Si(111), with one H on each top Si atom, after replacing 2.6 H per nm² by Cl, 1.15 nm² cell; HSE06//r2SCAN+rVV10 (remark: r2SCAN+rVV10 missed its lab check on level shifts); shift of the vacuum level from the unmodified surface, relative to the potential deep in the slab 0.61 eV
hydroxylated monoclinic HfO2(001), with 7.6 bridging OH per nm², after adsorbing 7.6 HCl per nm², 1.05 nm² cell; rev-vdW-DF2//r2SCAN+rVV10; shift of the vacuum level from the unmodified surface, relative to the potential deep in the slab 1.23 eV
initially bare wurtzite ZnO(10-10), after adsorbing 6.0 H per nm², 1.34 nm² cell; r2SCAN+rVV10; shift of the vacuum level from the unmodified surface, relative to the potential deep in the slab -0.32 eV
restructured clean β-Si3N4(0001) after N-to-Cl exchange of 1.3 N nm⁻² at 3 Cl per N removed, 1.50 nm² surface cell; HSE06//r2SCAN+rVV10 (remark: a rebuilt layer, which a real surface needn't reach); shift of the vacuum level from the unmodified surface, relative to the potential deep in the slab 0.32 eV
reorganized amorphous Al2O3 surface with F after removal of 0.9 O/nm² and addition of 2 F in place of each, 1.11 nm² surface cell; HSE06//r2SCAN+rVV10 (remark: one patch of a glass that a learned potential made); shift of the vacuum level from the unmodified surface, relative to the potential deep in the slab -0.02 eV
restructured clean β-Ga2O3(010) after O-to-F exchange of 7.3 O nm⁻² at 2 F per O removed, 1.37 nm² surface cell; RPBE//r2SCAN+rVV10 (remark: a rebuilt layer, which a real surface needn't reach); shift of the vacuum level from the unmodified surface, relative to the potential deep in the slab 0.40 eV
initially clean AlN(10-10) with 6.5 adsorbed HF molecules per nm², 0.93 nm² surface cell; rev-vdW-DF2//r2SCAN+rVV10; shift of the vacuum level from the unmodified surface, relative to the potential deep in the slab 2.11 eV
GaN(0001) with every outermost Ga singly capped (OH:H2O = 3:1), after adsorptive uptake of 3.8 HF nm⁻², 1.05 nm² surface cell; RPBE//r2SCAN+rVV10 (remark: a rebuilt layer, which a real surface needn't reach; the polar slab has an unscreened field; the starting surface has a lower form); shift of the vacuum level from the unmodified surface, relative to the potential deep in the slab 0.67 eV
hydroxylated rutile SnO2(110), with 4.7 terminal OH and 4.7 bridging OH per nm², after replacing 7.0 OH per nm² by Cl, 1.29 nm² cell; r2SCAN+rVV10 (remark: sensitive to the slab's thickness); shift of the vacuum level from the unmodified surface, relative to the potential deep in the slab 1.10 eV
initially clean MgO(100) with 0.7 adsorbed HBr molecules per nm², 1.41 nm² surface cell; r2SCAN+rVV10; shift of the vacuum level from the unmodified surface, relative to the potential deep in the slab 0.99 eV
Si0.5Ge0.5(100)-(2×1) surface with one H on each dimer atom, after F has replaced 3.3 H per nm², 1.23 nm² surface cell; HSE06//r2SCAN+rVV10 (remark: one random arrangement of the alloy; r2SCAN+rVV10 missed its lab check on level shifts); shift of the vacuum level from the unmodified surface, relative to the potential deep in the slab 0.76 eV
rearranged fluorinated (-111)-oriented monoclinic ZrO2 surface with F, after adsorption of 0.8 × 10¹⁴ HF molecules/cm², 1.33 nm² surface cell; r2SCAN+rVV10 (remark: a rebuilt layer, which a real surface needn't reach); shift of the vacuum level from the unmodified surface, relative to the potential deep in the slab 0.04 eV
hydroxyl-terminated anatase-phase TiO2(001) carrying 4.7 singly coordinated OH groups per nm², after 1.6 OH groups per nm² were each replaced by one Cl, 1.28 nm² surface cell; r2SCAN+rVV10; shift of the vacuum level from the unmodified surface, relative to the potential deep in the slab 0.47 eV
bare InP(110) following chlorine adsorption, 1.4 × 10¹⁴ cm⁻² Cl added, 1.47 nm² surface cell; RPBE//r2SCAN+rVV10 (remark: r2SCAN+rVV10 missed its lab check on level shifts); shift of the vacuum level from the unmodified surface, relative to the potential deep in the slab 0.42 eV
HF-adsorbed hydroxylated hexagonal La2O3(0001) (6.7 HF nm⁻², rearranged OH termination), 1.20 nm² surface cell; rev-vdW-DF2//r2SCAN+rVV10 (remark: a rebuilt layer, which a real surface needn't reach); shift of the vacuum level from the unmodified surface, relative to the potential deep in the slab 1.00 eV
a rearranged form of amorphous SiO2 with F, after replacing 1.4 O per nm² by 2 F each, 1.45 nm² cell; RPBE//r2SCAN+rVV10 (remark: one patch of a glass that a learned potential made); shift of the vacuum level from the unmodified surface, relative to the potential deep in the slab 0.02 eV